First-principles data

formula, case, functional, remark, result
"transition state in the aqueous cleavage of the Ge-Si bond of Ge(OH)-Si at a corner of a ten-atom cage cut from silicon and capped with H, as on a (111) face, with Si elsewhere (a cluster model of SiGe) by F⁻", "3 further explicit waters, etchant at 1 mol/L, direct path with no adduct; at this point: Ge-F forms, Ge-Si breaks and H transfer", ωB97M-V/SMD//B3LYP-D4, -, intrinsic atomic orbital (IAO) charge on the Ge center 0.90 e; IAO atomic charge on the departing Si atom -0.06 e; Wiberg bond order of the Ge–F bond being formed 0.56
TS3 of Ge-Sn bond oxidation by aqueous H2O2 in the GeF3-SnH3 model cluster of GeSn, "3 further explicit waters, etchant at 1 mol/L, multistep oxidation; at this point: Sn-O forms and Sn-O breaks", ωB97M-V/SMD//B3LYP-D4, -, intrinsic atomic orbital (IAO) charge on the Ge center 1.00 e; IAO atomic charge on the departing Sn atom 1.08 e
the second transition state in the aqueous cleavage of the Ge-Ge bond of Ge(GeH3)2(OH)-GeH3 (a cluster model of germanium) by F⁻ with NH4⁺, "3 further explicit waters, etchant at 1 mol/L, its parts already together, direct path with no adduct; at this point: H transfer", ωB97M-V/SMD//B3LYP-D4, -, intrinsic atomic orbital (IAO) charge on the Ge center 0.94 e; IAO atomic charge on the departing Ge atom -0.09 e
intermediate that forms as HF cleaves the Ge–Si bond of an aqueous Ge(SiH3)(OH)2-SiH3 cluster representing SiGe, "4 further explicit waters, etchant at 1 mol/L, direct path with no adduct; at this point: with the bond broken and a new group on the center", ωB97M-V/SMD//B3LYP-D4, -, intrinsic atomic orbital (IAO) charge on the Ge center 1.37 e; IAO atomic charge on the departing Si atom -0.27 e; Ge-F WBO (newly formed bond) 0.63
the fifth transition state in the aqueous oxidation of the Ge-Si bond of Ge(OH)F2-SiH3 (a cluster model of SiGe) by H2O2, "3 further explicit waters, etchant at 1 mol/L, multistep oxidation; at this point: Ge-O forms, O-O breaks and 3 H transfers", ωB97M-V/SMD//B3LYP-D4, "probably too high, as this functional overestimates saddles with a long O-O bond", intrinsic atomic orbital (IAO) charge on the Ge center 1.16 e; IAO atomic charge on the departing Si atom 1.03 e; Wiberg bond order of the Ge–O bond being formed 0.47
second intermediate in the aqueous cleavage of the Ge-Ge bond of Ge(GeH3)(OH)2-GeH3 (a cluster model of germanium) by HF, "6 further explicit waters, etchant at 1 mol/L, associative path; at this point: with the bond broken and a new group on the center", ωB97M-V/SMD//B3LYP-D4, -, intrinsic atomic orbital (IAO) charge on the Ge center 1.38 e; IAO atomic charge on the departing Ge atom -0.37 e; Ge-F WBO (newly formed bond) 0.60
the second transition state in the aqueous cleavage of the Ge-H bond of GeH(SiH3)2-H (a cluster model of SiGe) by OH⁻ with N(CH3)4⁺, "3 further explicit waters, etchant at 1 mol/L, its parts already together, direct path with no adduct; at this point: H transfer", ωB97M-V/SMD//B3LYP-D4, -, intrinsic atomic orbital (IAO) charge on the Ge center 0.46 e; IAO atomic charge on the departing H atom -0.49 e